Computed values

We ran r2SCAN+SOC on C16H16N4O6S2 (P-1) and found that its valence spin splitting is 0.00 meV, its valence spin splitting coefficient α is 0.00 eV Å, its conduction spin splitting is 0.00 meV and its conduction spin splitting coefficient α is 0.00 eV Å.
When trigonal MnZn₄Se₅ (#156) is calculated with DFT (r2SCAN), the net magnetic moment is 0.0 μB per atom.